Within HSE06 + Boltzmann transport with a constant mean free path, beta′-AgZn [Pm-3m] (at the r2SCAN equilibrium geometry) (remark: not checked against measurements) is found to have a three-axis-averaged transverse orbital Δρ/ρ(0) at Bℓ = 100 T nm (ℓ the mean free path) of 0.64 %, a three-axis-averaged transverse orbital Δρ/ρ(0) at Bℓ = 1000 T nm (ℓ the mean free path) of 16 %, a longitudinal orbital MR ratio [ρ(B) − ρ(0)]/ρ(0) at Bℓ = 100 T nm, three-axis mean of 0.15 % and a longitudinal orbital MR ratio [ρ(B) − ρ(0)]/ρ(0) at Bℓ = 1000 T nm, three-axis mean of 6.2 %.

D024 HfPd<sub>3</sub> [P6<sub>3</sub>/mmc] (at the r2SCAN equilibrium geometry) was studied in r2SCAN+SOC + Boltzmann transport with a constant mean free path (remark: not checked against measurements), where its three-axis-averaged transverse orbital Δρ/ρ(0) at Bℓ = 100 T nm (ℓ the mean free path) equals 0.81 %, its three-axis-averaged transverse orbital Δρ/ρ(0) at Bℓ = 1000 T nm (ℓ the mean free path) equals 38 %, its longitudinal orbital MR ratio [ρ(B) − ρ(0)]/ρ(0) at Bℓ = 100 T nm, three-axis mean equals 0.12 % and its longitudinal orbital MR ratio [ρ(B) − ρ(0)]/ρ(0) at Bℓ = 1000 T nm, three-axis mean equals 2.9 %.

Within r2SCAN + Boltzmann transport with a constant mean free path, Mo5Ge3C [P63/mcm] (r2SCAN structure) (remark: not checked against measurements) is found to have a three-axis-averaged transverse orbital Δρ/ρ(0) at Bℓ = 100 T nm (ℓ the mean free path) of 2.2 %, a three-axis-averaged transverse orbital Δρ/ρ(0) at Bℓ = 1000 T nm (ℓ the mean free path) of 59 %, a longitudinal orbital MR ratio [ρ(B) − ρ(0)]/ρ(0) at Bℓ = 100 T nm, three-axis mean of 1.0 % and a longitudinal orbital MR ratio [ρ(B) − ρ(0)]/ρ(0) at Bℓ = 1000 T nm, three-axis mean of 18 %.

Within r2SCAN+SOC + Boltzmann transport with a constant mean free path, trigonal BaSi2 [P-3m1] (r2SCAN structure) (remark: not checked against measurements) is found to have a three-axis-averaged transverse orbital Δρ/ρ(0) at Bℓ = 100 T nm (ℓ the mean free path) of 1.3 %, a three-axis-averaged transverse orbital Δρ/ρ(0) at Bℓ = 1000 T nm (ℓ the mean free path) of 46 %, a longitudinal orbital MR ratio [ρ(B) − ρ(0)]/ρ(0) at Bℓ = 100 T nm, three-axis mean of 0.82 % and a longitudinal orbital MR ratio [ρ(B) − ρ(0)]/ρ(0) at Bℓ = 1000 T nm, three-axis mean of 25 %.

orthorhombic IrGe [Pnma] (relaxed using the r2SCAN functional, b the shortest axis and c the longest) was studied in PBEsol + Boltzmann transport with a constant mean free path (remark: not checked against measurements), where its three-axis-averaged transverse orbital Δρ/ρ(0) at Bℓ = 100 T nm (ℓ the mean free path) equals 1.2 %, its three-axis-averaged transverse orbital Δρ/ρ(0) at Bℓ = 1000 T nm (ℓ the mean free path) equals 30 %, its longitudinal orbital MR ratio [ρ(B) − ρ(0)]/ρ(0) at Bℓ = 100 T nm, three-axis mean equals 0.70 % and its longitudinal orbital MR ratio [ρ(B) − ρ(0)]/ρ(0) at Bℓ = 1000 T nm, three-axis mean equals 18 %.

Within r2SCAN+SOC + Boltzmann transport with a constant mean free path, cubic NiHg<sub>4</sub> [Im-3m] (at the r2SCAN equilibrium geometry) (remark: not checked against measurements) is found to have a three-axis-averaged transverse orbital Δρ/ρ(0) at Bℓ = 100 T nm (ℓ the mean free path) of 1.7 %, a three-axis-averaged transverse orbital Δρ/ρ(0) at Bℓ = 1000 T nm (ℓ the mean free path) of 85 %, a longitudinal orbital MR ratio [ρ(B) − ρ(0)]/ρ(0) at Bℓ = 100 T nm, three-axis mean of 1.0 % and a longitudinal orbital MR ratio [ρ(B) − ρ(0)]/ρ(0) at Bℓ = 1000 T nm, three-axis mean of 21 %.

tetragonal Li<sub>2</sub>PdH<sub>2</sub> [I4/mmm] (at the r2SCAN equilibrium geometry) was studied in LAK + Boltzmann transport with a constant mean free path (remark: not checked against measurements), where its three-axis-averaged transverse orbital Δρ/ρ(0) at Bℓ = 100 T nm (ℓ the mean free path) equals 0.90 %, its three-axis-averaged transverse orbital Δρ/ρ(0) at Bℓ = 1000 T nm (ℓ the mean free path) equals 46 %, its longitudinal orbital MR ratio [ρ(B) − ρ(0)]/ρ(0) at Bℓ = 100 T nm, three-axis mean equals 1.2 % and its longitudinal orbital MR ratio [ρ(B) − ρ(0)]/ρ(0) at Bℓ = 1000 T nm, three-axis mean equals 57 %.

Within r2SCAN+SOC + Boltzmann transport with a constant mean free path, orthorhombic LuPd<sub>2</sub>Ge [Pnma] (structure relaxed with r2SCAN, axes chosen so that a > b > c) (remark: not checked against measurements) is found to have a three-axis-averaged transverse orbital Δρ/ρ(0) at Bℓ = 100 T nm (ℓ the mean free path) of 4.0 %, a three-axis-averaged transverse orbital Δρ/ρ(0) at Bℓ = 1000 T nm (ℓ the mean free path) of 82 %, a longitudinal orbital MR ratio [ρ(B) − ρ(0)]/ρ(0) at Bℓ = 100 T nm, three-axis mean of 1.2 % and a longitudinal orbital MR ratio [ρ(B) − ρ(0)]/ρ(0) at Bℓ = 1000 T nm, three-axis mean of 17 %.

half-Heusler MgAuSn (at the r2SCAN equilibrium geometry) was studied in PBEsol + Boltzmann transport with a constant mean free path (remark: not checked against measurements), where its three-axis-averaged transverse orbital Δρ/ρ(0) at Bℓ = 100 T nm (ℓ the mean free path) equals 0.65 %, its three-axis-averaged transverse orbital Δρ/ρ(0) at Bℓ = 1000 T nm (ℓ the mean free path) equals 23 %, its longitudinal orbital MR ratio [ρ(B) − ρ(0)]/ρ(0) at Bℓ = 100 T nm, three-axis mean equals 0.72 % and its longitudinal orbital MR ratio [ρ(B) − ρ(0)]/ρ(0) at Bℓ = 1000 T nm, three-axis mean equals 19 %.

Within HSE06 + Boltzmann transport with a constant mean free path, pyrite-type SiP<sub>2</sub> (at the r2SCAN equilibrium geometry) (remark: not checked against measurements) is found to have a three-axis-averaged transverse orbital Δρ/ρ(0) at Bℓ = 100 T nm (ℓ the mean free path) of 2.9 %, a three-axis-averaged transverse orbital Δρ/ρ(0) at Bℓ = 1000 T nm (ℓ the mean free path) of 120 %, a longitudinal orbital MR ratio [ρ(B) − ρ(0)]/ρ(0) at Bℓ = 100 T nm, three-axis mean of 0.51 % and a longitudinal orbital MR ratio [ρ(B) − ρ(0)]/ρ(0) at Bℓ = 1000 T nm, three-axis mean of 6.2 %.

orthorhombic Hf<sub>2</sub>Ga<sub>3</sub> [Fdd2] (relaxed using the r2SCAN functional, c the shortest axis and b the longest) was studied in r2SCAN+SOC + Boltzmann transport with a constant mean free path (remark: not checked against measurements), where its three-axis-averaged transverse orbital Δρ/ρ(0) at Bℓ = 100 T nm (ℓ the mean free path) equals 1.3 %, its three-axis-averaged transverse orbital Δρ/ρ(0) at Bℓ = 1000 T nm (ℓ the mean free path) equals 36 %, its longitudinal orbital MR ratio [ρ(B) − ρ(0)]/ρ(0) at Bℓ = 100 T nm, three-axis mean equals 0.48 % and its longitudinal orbital MR ratio [ρ(B) − ρ(0)]/ρ(0) at Bℓ = 1000 T nm, three-axis mean equals 14 %.

hexagonal Lu<sub>3</sub>Ni<sub>7</sub>B<sub>2</sub> [P6<sub>3</sub>/mmc] (at the r2SCAN equilibrium geometry) was studied in PBEsol + Boltzmann transport with a constant mean free path (remark: not checked against measurements), where its three-axis-averaged transverse orbital Δρ/ρ(0) at Bℓ = 100 T nm (ℓ the mean free path) equals 2.6 %, its three-axis-averaged transverse orbital Δρ/ρ(0) at Bℓ = 1000 T nm (ℓ the mean free path) equals 55 %, its longitudinal orbital MR ratio [ρ(B) − ρ(0)]/ρ(0) at Bℓ = 100 T nm, three-axis mean equals 1.1 % and its longitudinal orbital MR ratio [ρ(B) − ρ(0)]/ρ(0) at Bℓ = 1000 T nm, three-axis mean equals 19 %.

LaIr3Ge2 [P6/mmm] (r2SCAN structure) was studied in PBEsol + Boltzmann transport with a constant mean free path (remark: not checked against measurements), where its three-axis-averaged transverse orbital Δρ/ρ(0) at Bℓ = 100 T nm (ℓ the mean free path) equals 2.1 %, its three-axis-averaged transverse orbital Δρ/ρ(0) at Bℓ = 1000 T nm (ℓ the mean free path) equals 33 %, its longitudinal orbital MR ratio [ρ(B) − ρ(0)]/ρ(0) at Bℓ = 100 T nm, three-axis mean equals 0.63 % and its longitudinal orbital MR ratio [ρ(B) − ρ(0)]/ρ(0) at Bℓ = 1000 T nm, three-axis mean equals 11 %.

Within LAK + Boltzmann transport with a constant mean free path, orthorhombic YCoGe<sub>2</sub> [Cmcm] (relaxed using the r2SCAN functional, c the shortest axis and b the longest) (remark: not checked against measurements) is found to have a three-axis-averaged transverse orbital Δρ/ρ(0) at Bℓ = 100 T nm (ℓ the mean free path) of 1.4 %, a three-axis-averaged transverse orbital Δρ/ρ(0) at Bℓ = 1000 T nm (ℓ the mean free path) of 36 %, a longitudinal orbital MR ratio [ρ(B) − ρ(0)]/ρ(0) at Bℓ = 100 T nm, three-axis mean of 0.72 % and a longitudinal orbital MR ratio [ρ(B) − ρ(0)]/ρ(0) at Bℓ = 1000 T nm, three-axis mean of 18 %.

Within PBEsol + Boltzmann transport with a constant mean free path, hexagonal NbS [P-6m2] (at the r2SCAN equilibrium geometry) (remark: not checked against measurements) is found to have a three-axis-averaged transverse orbital Δρ/ρ(0) at Bℓ = 100 T nm (ℓ the mean free path) of 0.40 %, a three-axis-averaged transverse orbital Δρ/ρ(0) at Bℓ = 1000 T nm (ℓ the mean free path) of 18 %, a longitudinal orbital MR ratio [ρ(B) − ρ(0)]/ρ(0) at Bℓ = 100 T nm, three-axis mean of 0.21 % and a longitudinal orbital MR ratio [ρ(B) − ρ(0)]/ρ(0) at Bℓ = 1000 T nm, three-axis mean of 11 %.

Within r2SCAN + Boltzmann transport with a constant mean free path, tetragonal YPt<sub>2</sub>Si<sub>2</sub> [P4/nmm] (at the r2SCAN equilibrium geometry) (remark: not checked against measurements) is found to have a three-axis-averaged transverse orbital Δρ/ρ(0) at Bℓ = 100 T nm (ℓ the mean free path) of 2.6 %, a three-axis-averaged transverse orbital Δρ/ρ(0) at Bℓ = 1000 T nm (ℓ the mean free path) of 56 %, a longitudinal orbital MR ratio [ρ(B) − ρ(0)]/ρ(0) at Bℓ = 100 T nm, three-axis mean of 1.1 % and a longitudinal orbital MR ratio [ρ(B) − ρ(0)]/ρ(0) at Bℓ = 1000 T nm, three-axis mean of 15 %.

hexagonal Hf<sub>5</sub>NiSn<sub>3</sub> [P6<sub>3</sub>/mcm] (at the r2SCAN equilibrium geometry) was studied in r2SCAN + Boltzmann transport with a constant mean free path (remark: not checked against measurements), where its three-axis-averaged transverse orbital Δρ/ρ(0) at Bℓ = 100 T nm (ℓ the mean free path) equals 4.6 %, its three-axis-averaged transverse orbital Δρ/ρ(0) at Bℓ = 1000 T nm (ℓ the mean free path) equals 99 %, its longitudinal orbital MR ratio [ρ(B) − ρ(0)]/ρ(0) at Bℓ = 100 T nm, three-axis mean equals 2.7 % and its longitudinal orbital MR ratio [ρ(B) − ρ(0)]/ρ(0) at Bℓ = 1000 T nm, three-axis mean equals 40 %.

tetragonal YRu<sub>2</sub>Si<sub>2</sub> [I4/mmm] (at the r2SCAN equilibrium geometry) was studied in LAK + Boltzmann transport with a constant mean free path (remark: not checked against measurements), where its three-axis-averaged transverse orbital Δρ/ρ(0) at Bℓ = 100 T nm (ℓ the mean free path) equals 0.37 %, its three-axis-averaged transverse orbital Δρ/ρ(0) at Bℓ = 1000 T nm (ℓ the mean free path) equals 16 %, its longitudinal orbital MR ratio [ρ(B) − ρ(0)]/ρ(0) at Bℓ = 100 T nm, three-axis mean equals 0.14 % and its longitudinal orbital MR ratio [ρ(B) − ρ(0)]/ρ(0) at Bℓ = 1000 T nm, three-axis mean equals 6.7 %.

Within PBEsol + Boltzmann transport with a constant mean free path, Ni2TaAl [Fm-3m] (r2SCAN structure) (remark: not checked against measurements; the lattice has imaginary phonons at 295 K in one or more functionals) is found to have a three-axis-averaged transverse orbital Δρ/ρ(0) at Bℓ = 100 T nm (ℓ the mean free path) of 0.61 %, a three-axis-averaged transverse orbital Δρ/ρ(0) at Bℓ = 1000 T nm (ℓ the mean free path) of 35 %, a longitudinal orbital MR ratio [ρ(B) − ρ(0)]/ρ(0) at Bℓ = 100 T nm, three-axis mean of 0.25 % and a longitudinal orbital MR ratio [ρ(B) − ρ(0)]/ρ(0) at Bℓ = 1000 T nm, three-axis mean of 5.0 %.

tetragonal Ca<sub>5</sub>Ag<sub>3</sub> [I4/mcm] (at the r2SCAN equilibrium geometry) was studied in HSE06 + Boltzmann transport with a constant mean free path (remark: not checked against measurements), where its three-axis-averaged transverse orbital Δρ/ρ(0) at Bℓ = 100 T nm (ℓ the mean free path) equals 8.7 %, its three-axis-averaged transverse orbital Δρ/ρ(0) at Bℓ = 1000 T nm (ℓ the mean free path) equals 140 %, its longitudinal orbital MR ratio [ρ(B) − ρ(0)]/ρ(0) at Bℓ = 100 T nm, three-axis mean equals 5.5 % and its longitudinal orbital MR ratio [ρ(B) − ρ(0)]/ρ(0) at Bℓ = 1000 T nm, three-axis mean equals 59 %.

La2Ni5C3 [P4/mbm] (r2SCAN structure) was studied in LAK + Boltzmann transport with a constant mean free path (remark: not checked against measurements), where its three-axis-averaged transverse orbital Δρ/ρ(0) at Bℓ = 100 T nm (ℓ the mean free path) equals 3.7 %, its three-axis-averaged transverse orbital Δρ/ρ(0) at Bℓ = 1000 T nm (ℓ the mean free path) equals 100 %, its longitudinal orbital MR ratio [ρ(B) − ρ(0)]/ρ(0) at Bℓ = 100 T nm, three-axis mean equals 1.3 % and its longitudinal orbital MR ratio [ρ(B) − ρ(0)]/ρ(0) at Bℓ = 1000 T nm, three-axis mean equals 16 %.

Within r2SCAN+SOC + Boltzmann transport with a constant mean free path, tetragonal Sr<sub>2</sub>Pb<sub>3</sub> [P4/mbm] (at the r2SCAN equilibrium geometry) (remark: not checked against measurements) is found to have a three-axis-averaged transverse orbital Δρ/ρ(0) at Bℓ = 100 T nm (ℓ the mean free path) of 1.7 %, a three-axis-averaged transverse orbital Δρ/ρ(0) at Bℓ = 1000 T nm (ℓ the mean free path) of 37 %, a longitudinal orbital MR ratio [ρ(B) − ρ(0)]/ρ(0) at Bℓ = 100 T nm, three-axis mean of 0.33 % and a longitudinal orbital MR ratio [ρ(B) − ρ(0)]/ρ(0) at Bℓ = 1000 T nm, three-axis mean of 7.4 %.

Within PBEsol + Boltzmann transport with a constant mean free path, monoclinic Ni<sub>4</sub>Au<sub>2</sub>Si<sub>7</sub> [C2/m] (relaxed using the r2SCAN functional, b the shortest axis and a the longest) (remark: not checked against measurements) is found to have a three-axis-averaged transverse orbital Δρ/ρ(0) at Bℓ = 100 T nm (ℓ the mean free path) of 1.7 %, a three-axis-averaged transverse orbital Δρ/ρ(0) at Bℓ = 1000 T nm (ℓ the mean free path) of 42 %, a longitudinal orbital MR ratio [ρ(B) − ρ(0)]/ρ(0) at Bℓ = 100 T nm, three-axis mean of 0.96 % and a longitudinal orbital MR ratio [ρ(B) − ρ(0)]/ρ(0) at Bℓ = 1000 T nm, three-axis mean of 20 %.

orthorhombic Mo<sub>2</sub>CoB<sub>2</sub> [Immm] (r2SCAN-optimized geometry with lattice parameters a < b < c) was studied in LAK + Boltzmann transport with a constant mean free path (remark: not checked against measurements), where its three-axis-averaged transverse orbital Δρ/ρ(0) at Bℓ = 100 T nm (ℓ the mean free path) equals 1.4 %, its three-axis-averaged transverse orbital Δρ/ρ(0) at Bℓ = 1000 T nm (ℓ the mean free path) equals 37 %, its longitudinal orbital MR ratio [ρ(B) − ρ(0)]/ρ(0) at Bℓ = 100 T nm, three-axis mean equals 0.64 % and its longitudinal orbital MR ratio [ρ(B) − ρ(0)]/ρ(0) at Bℓ = 1000 T nm, three-axis mean equals 17 %.

Within PBEsol + Boltzmann transport with a constant mean free path, tetragonal InBi [P4/nmm] (at the r2SCAN equilibrium geometry) (remark: not checked against measurements; without dispersion, so weakly bound layers or chains may lie too far apart) is found to have a three-axis-averaged transverse orbital Δρ/ρ(0) at Bℓ = 100 T nm (ℓ the mean free path) of 4.6 %, a three-axis-averaged transverse orbital Δρ/ρ(0) at Bℓ = 1000 T nm (ℓ the mean free path) of 130 %, a longitudinal orbital MR ratio [ρ(B) − ρ(0)]/ρ(0) at Bℓ = 100 T nm, three-axis mean of 2.3 % and a longitudinal orbital MR ratio [ρ(B) − ρ(0)]/ρ(0) at Bℓ = 1000 T nm, three-axis mean of 31 %.

hexagonal CsC<sub>8</sub> [P6/mmm] (at the r2SCAN equilibrium geometry) was studied in PBEsol + Boltzmann transport with a constant mean free path (remark: not checked against measurements), where its three-axis-averaged transverse orbital Δρ/ρ(0) at Bℓ = 100 T nm (ℓ the mean free path) equals 0.70 %, its three-axis-averaged transverse orbital Δρ/ρ(0) at Bℓ = 1000 T nm (ℓ the mean free path) equals 30 %, its longitudinal orbital MR ratio [ρ(B) − ρ(0)]/ρ(0) at Bℓ = 100 T nm, three-axis mean equals 0.61 % and its longitudinal orbital MR ratio [ρ(B) − ρ(0)]/ρ(0) at Bℓ = 1000 T nm, three-axis mean equals 16 %.

WC-type MoP (at the r2SCAN equilibrium geometry) was studied in LAK + Boltzmann transport with a constant mean free path (remark: not checked against measurements), where its three-axis-averaged transverse orbital Δρ/ρ(0) at Bℓ = 100 T nm (ℓ the mean free path) equals 0.16 %, its three-axis-averaged transverse orbital Δρ/ρ(0) at Bℓ = 1000 T nm (ℓ the mean free path) equals 7.5 %, its longitudinal orbital MR ratio [ρ(B) − ρ(0)]/ρ(0) at Bℓ = 100 T nm, three-axis mean equals 0.047 % and its longitudinal orbital MR ratio [ρ(B) − ρ(0)]/ρ(0) at Bℓ = 1000 T nm, three-axis mean equals 2.9 %.

hexagonal Zr<sub>5</sub>ZnSb<sub>3</sub> [P6<sub>3</sub>/mcm] (at the r2SCAN equilibrium geometry) was studied in r2SCAN + Boltzmann transport with a constant mean free path (remark: not checked against measurements), where its three-axis-averaged transverse orbital Δρ/ρ(0) at Bℓ = 100 T nm (ℓ the mean free path) equals 4.1 %, its three-axis-averaged transverse orbital Δρ/ρ(0) at Bℓ = 1000 T nm (ℓ the mean free path) equals 57 %, its longitudinal orbital MR ratio [ρ(B) − ρ(0)]/ρ(0) at Bℓ = 100 T nm, three-axis mean equals 1.9 % and its longitudinal orbital MR ratio [ρ(B) − ρ(0)]/ρ(0) at Bℓ = 1000 T nm, three-axis mean equals 21 %.

Within HSE06 + Boltzmann transport with a constant mean free path, β1-NiZn (at the r2SCAN equilibrium geometry) (remark: not checked against measurements) is found to have a three-axis-averaged transverse orbital Δρ/ρ(0) at Bℓ = 100 T nm (ℓ the mean free path) of 0.48 %, a three-axis-averaged transverse orbital Δρ/ρ(0) at Bℓ = 1000 T nm (ℓ the mean free path) of 15 %, a longitudinal orbital MR ratio [ρ(B) − ρ(0)]/ρ(0) at Bℓ = 100 T nm, three-axis mean of 0.089 % and a longitudinal orbital MR ratio [ρ(B) − ρ(0)]/ρ(0) at Bℓ = 1000 T nm, three-axis mean of 2.0 %.

orthorhombic TaRh<sub>2</sub> [Pnma] (relaxed using the r2SCAN functional, b the shortest axis and c the longest) was studied in HSE06 + Boltzmann transport with a constant mean free path (remark: not checked against measurements), where its three-axis-averaged transverse orbital Δρ/ρ(0) at Bℓ = 100 T nm (ℓ the mean free path) equals 3.1 %, its three-axis-averaged transverse orbital Δρ/ρ(0) at Bℓ = 1000 T nm (ℓ the mean free path) equals 93 %, its longitudinal orbital MR ratio [ρ(B) − ρ(0)]/ρ(0) at Bℓ = 100 T nm, three-axis mean equals 1.1 % and its longitudinal orbital MR ratio [ρ(B) − ρ(0)]/ρ(0) at Bℓ = 1000 T nm, three-axis mean equals 19 %.

Within r2SCAN + Boltzmann transport with a constant mean free path, hexagonal YAuIn [P-62m] (at the r2SCAN equilibrium geometry) (remark: not checked against measurements) is found to have a three-axis-averaged transverse orbital Δρ/ρ(0) at Bℓ = 100 T nm (ℓ the mean free path) of 1.1 %, a three-axis-averaged transverse orbital Δρ/ρ(0) at Bℓ = 1000 T nm (ℓ the mean free path) of 34 %, a longitudinal orbital MR ratio [ρ(B) − ρ(0)]/ρ(0) at Bℓ = 100 T nm, three-axis mean of 0.52 % and a longitudinal orbital MR ratio [ρ(B) − ρ(0)]/ρ(0) at Bℓ = 1000 T nm, three-axis mean of 12 %.

cubic BaCd [Pm-3m] (at the r2SCAN equilibrium geometry) was studied in r2SCAN + Boltzmann transport with a constant mean free path (remark: not checked against measurements), where its three-axis-averaged transverse orbital Δρ/ρ(0) at Bℓ = 100 T nm (ℓ the mean free path) equals 0.39 %, its three-axis-averaged transverse orbital Δρ/ρ(0) at Bℓ = 1000 T nm (ℓ the mean free path) equals 24 %, its longitudinal orbital MR ratio [ρ(B) − ρ(0)]/ρ(0) at Bℓ = 100 T nm, three-axis mean equals 0.041 % and its longitudinal orbital MR ratio [ρ(B) − ρ(0)]/ρ(0) at Bℓ = 1000 T nm, three-axis mean equals 1.5 %.